Formula & Symmetry & System & Theory & Calculated E$_{gap}$ [eV] \\
\hline
Se8TeO3 & C2 & - & M06-2X & 3.50 \\
Y$_4$Ag$_4$TeSe$_7$ & P3m1 & - & PBEsol & 0.63 \\
LaPd$_2$SbP & P4/nmm & (100) surface plane, 6.7 Å slab & r2SCAN & 0.00 \\
MgRh2Zn3 & P21/m & (010) surface, 8.1 Å film & r2SCAN & 0.00 \\